[r2SCAN with spin–orbit coupling] cubic Cd4Al6O12S [I-43m], positive charge carriers (holes) (remark: The holes are so heavy that they may hop rather than move in bands, which the calculation assumes): maximum S²σ/τ at 300 K = 10 ×10¹⁰ W/(m K² s), maximum S²σ/τ at 600 K = 12 ×10¹⁰ W/(m K² s), maximum S²σ/τ at 900 K = 14 ×10¹⁰ W/(m K² s)